According to HISS, an O vacancy near the interface of amorphous Al2O3 on amorphous InGaZn4O7 (2.2 Å into the amorphous InGaZn4O7 from interface 1, at a site bonded to 4 Zn) (remark: one site in one model; shallow levels aren't counted; a lower structure may be missing) has a stable charge state q at EF = EV (amorphous InGaZn4O7) of 2 e and a stable charge q with the Fermi energy at the amorphous InGaZn4O7 conduction-band edge of 0.00 e.
According to DFT-HSE06, Ga_Hf point defect close to the interface of amorphous HfO2 on amorphous InGaZn4O7 (within a-HfO2, 3.8 Å beyond interface 1, first shell of 7 O) (remark: one site in one model; shallow levels aren't counted; includes a wider rearrangement of the stack; its depth differs with its charge) has a stable charge state q at EF = EV (amorphous InGaZn4O7) of 1 e and a stable charge q with the Fermi energy at the amorphous InGaZn4O7 conduction-band edge of -1 e.